Computed values

Formula  Space group  Functional  Surface formation energy [J m-2]
(110)-oriented LiBiTe₂ surface  I4₁/amd  r2SCAN+rVV10  0.37